| compound | symmetry | method | result |
|---|---|---|---|
| C18H17ClO2S | #2 | r²SCAN+rVV10 | mean Bader charge (C) 0.03 e; mean Bader charge (H) 0.05 e; mean Bader charge (O) -1.25 e; mean Bader charge (S) 1.38 e; mean Bader charge (Cl) -0.26 e |
| KNaOsCl6 | #149 | r²SCAN+rVV10 shifted to the HSE06 gap | calculated onset above band gap 0.02 eV; onset of direct absorption at 10 per μm 2.83 eV; direct absorption at 589 nm 0.39 per μm; efficiency of an ideal solar cell 0.5 μm thick by direct absorption 14.0 % |
| LaNiPdSbAs | #129 | r2SCAN | calculated band gap 0.0 eV |
| SrPd3Si2 | Imma | r2SCAN | nearest neighbours (Pd–Si) 2.46 Å; nearest neighbours (Sr–Pd) 3.18 Å |
| C5H5NO3S | #14 | r²SCAN+rVV10 | hole mass (along a) 4.3 m_e |
| IrAgZn6 | #25 | r2SCAN | mean Bader charge (Ir) -1.13 e; mean Bader charge (Ag) -0.39 e; mean Bader charge (Zn) 0.25 e |
| Hf6ZnAl2 | #189 | r2SCAN | quadrupole coupling size (Al) 12.0 MHz; highest NQR line (Al) 3.59 MHz |
| K3MnCrO8 | #160 | r2SCAN | mean Bader charge (K) 0.89 e; mean Bader charge (Mn) 2.08 e; mean Bader charge (Cr) 2.17 e; mean Bader charge (O) -0.86 e |
| LaYGe2 | #38 | r2SCAN | mean Bader basin volume (La) 24.1 Å³; mean Bader basin volume (Y) 18.4 Å³; mean Bader basin volume (Ge) 28.9 Å³ |
| La3CoSn | P-1 | r2SCAN | elastic constant (C45) -1.9 GPa; elastic constant (C46) 1.0 GPa; elastic constant (C56) 1.6 GPa |
| C14H9ClN2 | #4 | r²SCAN + spin-orbit coupling | valence spin splitting 0.00 meV; conduction spin splitting 0.00 meV |
| WCr4Ir | F-43m | r2SCAN | electrons per atom (filled shells, W 5d) 5.0; band centre from the Fermi level (filled shells, W 5d) -2.68 eV; electrons per atom (filled shells, Cr 3d) 5.2; band centre from the Fermi level (filled shells, Cr 3d) -2.37 eV; electrons per atom (filled shells, Ir 5d) 7.8; band centre from the Fermi level (filled shells, Ir 5d) -3.62 eV |
| NiCr2S4 | #227 | r2SCAN | energy of formation -0.9 eV per atom |
| La3YSb2 | #71 | r²SCAN+rVV10 | permittivity at 633 nm (ε1) 2.7; permittivity at 633 nm (ε2) 11 |
| La3Ag2Sn4 | C2/m | r2SCAN | energy of formation -0.7 eV per atom |
| V4WRu3 | #47 | r2SCAN | energy of formation -0.3 eV per atom |